Task: estimate the DFT-HSE06 result for CaLa2GeN [#123].
Answer: calculated E_g 0.0 eV